formula	space group	case	theory	E$_{vac}$ − E$_{CBM}$ [eV]
Ba2GeO4	I4/mmm	(001) surface, 6.5 Å film	r2SCAN meta-GGA	0.65
MgCdZnS3	P63mc	(10-10) surface, 6.9 Å film	DFT (PBEsol)	4.13
tetragonal Cs$_5$HBr$_4$	I4/mmm	(1 0 0) surface plane, 10.1 Å film	r2SCAN meta-GGA	0.91
orthorhombic Hg$_2$MgS$_3$	Imm2	(0 1 0) surface plane, 12.3 Å film	DFT-LDA	5.05
monoclinic ZnCa$_5$O$_6$	C2/m	(0 1 0) surface plane, 5.0 Å film	DFT-LDA	2.15
InCaBr$_3$	-	slab cut parallel to the (010) plane, about 14 Å thick, with Tl for the outermost In	TASK	1.30
monoclinic InHBr	C2/m	(0 1 0) surface plane, 13.1 Å film	TM	3.20
MgCd3Zn2S6	P31m	(10-10) surface, 17.9 Å film	r2SCAN meta-GGA	3.93
GaSe$_2$	-	sulfur-for-selenium substitution (SSe) (2-fold site) in a sheet, 1 in 48	vdW-DF2	4.23
Cs2TiBr5I	I4mm	(100) surface, 15.3 Å film	HSE06 hybrid DFT	4.33
monoclinic Tl$_4$SSe	C2/m	(0 1 0) surface plane, 8.7 Å film	r2SCAN meta-GGA	3.33
monoclinic WZnO$_4$	P2$_1$/c	(0 1 0) surface plane, 7.0 Å film	r2SCAN meta-GGA	5.16
tetragonal Cd$_2$SeTe	P4/nmm	(1 0 0) surface plane, 8.3 Å film	r2SCAN meta-GGA	3.75
Na2CdSTe	P3m1	(11-20) surface, 11.4 Å film	MS-PBEl	2.70
tetragonal Cd$_5$STe$_4$	I$\bar{4}$m2	(1 0 0) surface plane, 9.0 Å film	HLE16	4.64
tetragonal TaNa$_2$RbSe$_4$	I$\bar{4}$2m	(1 0 0) surface plane, 15.1 Å film	DFT (PBEsol)	3.90